DFT results

## Ti$_{3}$SnO (space group Pm$\bar{3}$m)
DFT-r2SCAN results
shear modulus: 75 GPa
Young modulus: 189 GPa

## CdAl$_{4}$As$_{4}$Se (space group R3m)
derived from a search for surface states (r2SCAN+rVV10) results
remark: may differ on a face or cut of like energy
fraction of the bulk semilocal band gap retained at the surface: 77 %

## Fe5SiB2 (space group I4/mcm)
DFT-r2SCAN results
formation energy per atom: -0.27 eV/atom

## CuMg2InTe4 (space group I-42m), (102) surface
the study of adsorption in HSE06+D4 (starting from r2SCAN+rVV10's structures) results
adsorption energy of oxygen from HSE06 with the D4 dispersion correction: 0.89 eV
adsorption energy of sulfur from HSE06 with the D4 dispersion correction: 0.07 eV
ΔE_O* − ΔE_S* at the HSE06-D4 level: 0.821 eV